Calculated properties

At the HSE06 level, Mg2Hg4Se5S [P1] shows a heat of formation of -0.67 eV/atom.
At the r²SCAN level, RaVF6 [R-3m, rhombohedral] shows a heat of formation of -3.62 eV/atom.
According to EAM (force field), Fe4PtNi5 [C2/m, monoclinic] has a VRH shear modulus G of 54.54 GPa, an E_VRH of 146.9 GPa, a Poisson's ratio (Hill) of 0.347, a longitudinal sound velocity vl (polycrystalline) of 4.723 km s⁻¹, a transverse elastic wave velocity in the polycrystal of 2.287 km s⁻¹ and a Debye characteristic temperature from elastic data of 340.6 K.
At the evGW0@r2SCAN level, CZTS [C2, monoclinic] shows a calculated VBM–CBM gap of 0.87 eV.
At the SevenNet-0 (machine-learned potential) level, BaAl2HfO6 [P4/mmm, tetragonal] shows a heat of formation of -2.88 eV/atom.
According to PBEsol, AgNi2VS4 [P-42m, tetragonal] ((001) biaxial strain, ε = -1%) has an ε⊥ (normal to the (001) plane) of 0.644 %.
At the SCAN level, PtP [R-3m, rhombohedral] shows an average DOS within approximately ±0.2 eV of the Fermi level of 0.480 states/eV per atom and an average Fermi velocity of 6.570 10⁵ m/s.
At the MACE-MPA-0 (machine-learned potential) level, LiIrSn2O6 [R3, rhombohedral] shows a K0 of 105 GPa.
At the optPBE-vdW level, BeCdGe2As4 [I-42m] shows an average volume per atom of 23.5 Å3/atom.
At the r²SCAN level, Sn5SiGe6 [P3m1, trigonal] shows an average DOS within approximately ±0.4 eV of the Fermi level of 0.057 states/eV per atom.
According to MS-B86bl, arsenic selenide [C2/m, monoclinic] (remark: doubtful) has a hole eff. mass (directional harmonic avg.) of 0.507 m0.
According to PBEsol+SOC, VH4 [C2/c, monoclinic] (at the lattice parameters of SnH4) has a magnetic moment of 0.20 Bohr magnetons per atom.